Calculated properties

- Nb3CN2 in P-6m2, neutral B interstitial, 24-atom cell, from the pure elements: MACE-MPA-0 (machine-learned potential) E_f -0.33 eV
- m-HfO2, neutral O-site vacancy (4-fold site), periodic cell with 24 atoms: HSE06@PBE theoretical widest DOS gap near the Fermi level E_F 3.060 eV, theoretical occupied-unoccupied gap 2.316 eV; vs experimental value: undoped HfO2 (monoclinic, P21/c): band gap = 5.8 eV
- TiB in Pnma, (001) surface, 9.1 Å film: GGA-PBE theoretical band-gap energy 0.00 eV; vs experimental value: bulk TiB (Pnma): band gap = 0 eV (a metal, no gap)
- AlSb in F-43m, neutral Al vacancy, 32-atom cell, Al-rich: vdW-DF (remark: doubtful: it includes the strain energy of another functional's geometry) E_f 2.25 eV
- SnCdTe2 in No. 166, (11-20) face, 6.7 Å thick film: GGA-PBE mean nearest-neighbour (NN) spacing 2.926 Å, extent of the slab's atomic coordinates along the surface normal 4.489 Å, shortest interatomic distance 2.855 Å
- PbSrSn2O6 in No. 123: mBJ (remark: doubtful) orientationally averaged effective hole mass (harmonic average) 1.547 m_0
- Cd6SSe5 in No. 146, Sb-for-Cd substitution (site 1 of 4), 1/12 substitution: MACE-MPA-0 (machine-learned potential) energy of substitution 1.93 eV
- Sr2TiNbO6 in No. 87: GGA-PBE (remark: doubtful: it includes the strain energy of another functional's geometry) E_f -2.99 eV atom⁻¹
- In2Ga2As3Sb in No. 6: HSE (remark: doubtful: the step to a band edge, which was taken from another method's bands, may not hold here) theoretical band-gap energy 0.00 eV
- MgZnSSe in No. 156, neutral Mg-site vacancy (next to 1 S and 3 Se), 48-atom host supercell, chemical potentials taken from the elemental phases: SevenNet-0+D3(BJ) (machine-learned potential) E_f 4.20 eV
- thortveitite (Sc2Si2O7) in C2/m, Sn substituting for Sc, 1 in 10: HSE theoretical widest DOS gap near the Fermi level E_F 2.927 eV, theoretical occupied-unoccupied gap 1.373 eV, net μ_spin per cell 1 μB, maximum spin magnetic moment on a single atom 0.194 μB
- SnSi5C6 in No. 156, P-for-C substitution (site 6 of 6), 1/24 substitution: GFN1-xTB (tight binding) theoretical widest DOS gap near the Fermi level E_F 1.008 eV, theoretical occupied-unoccupied gap 0.000 eV